Simulation summary

Formula, Case, Method, Remark, Result
F in place of one Si atom 0.5 Å below the Si-terminated tetragonal MoSi2(112) surface, F relaxes off the site, rev-vdW-DF2, "this method missed its lab check on pure metals; metastable, as a structure with a displaced host atom lies lower", "substitutional formation energy E_f (μ_F from gaseous HF minus 1/2 H2, μ_Si from bulk solid Si) -0.09 eV; segregation energy E_seg with respect to the same type of site at a depth of 4.4 Å (negative if this site is favoured) -3.44 eV"
amorphous In-Ga-Zn oxide (In:Ga:Zn = 5:1:3), "O atom (bonded to 3 In; 2.97 Å from the defect) at an O vacancy holding two H (charge 0; as two H on metals; the missing O was bonded to 3 In and 1 Zn; nearest metals In at 2.0 Å, In at 2.5 Å, Zn at 2.5 Å, In at 2.7 Å and In at 2.8 Å)", HSE06 on r²SCAN geometries, such values missed their lab check; a learned potential made the glass; includes a lasting rearrangement of the glass, oxygen-17 quadrupolar coupling C_Q 4.86 MHz
Al on Hf's site in free-standing monolayer 1T-HfS2, -, HSE06, the defect holds the carrier little better than the perfect sheet does; such values missed their lab check, transition level ε(+2/+1) measured from the VBM -0.36 eV; transition level ε(+2/+1) measured down from the CBM 2.55 eV; ε(+2/+1) − E_vac -7.42 eV
OH adsorbed on Al/Co-terminated CoAl(110), 0.91 nm² cell, rev-vdW-DF2, not checked against measurements; the surface itself rearranges, "average formation energy per adsorbate at a coverage of 17.6 nm⁻², relative to gas-phase H2O and H2 -0.71 eV"